Simulation summary

crystal, symmetry, system, theory, result
tetragonal Sr2Au3Al4Sb, No. 115, "In incorporated on the Au sublattice (4-fold site), 1 in every 12 substituted", HISS, mean density of states in a window of roughly ±0.4 eV centred on E_F 0.330 states/eV per atom
cubic TiV2, No. 227, "Ta incorporated on the Ti sublattice, 1 in every 8 substituted", r2SCAN, mean density of states in a window of roughly ±0.4 eV centred on E_F 2.108 states/eV per atom
orthorhombic La3Ga3Ge, No. 44, "neutral Ga vacancy (next to 2 Ga), 35-atom host supercell", r2SCAN, largest host-atom relaxation distance 0.084 Å
monoclinic Pt4CoNiCu8, No. 10, -, EAM (force field), volume per atom 12.3 Å^3/atom